With rev-vdW-DF2, we obtain for Ir(cyclo[C(CHCH3)CHCHCHCH])* on Ir(111) precovered by N (3.9 per nm²) (slab area 1.03 × 10⁻¹⁴ cm² per cell) a shortest bond from adsorbate Ir to surface Ir of 2.49 Å, a nearest surface Ir distance from adsorbate C of 2.22 Å, a longest carbon-carbon bond length in the adsorbate of 1.53 Å and a d_max(Ir-C) within the adsorbate of 2.24 Å.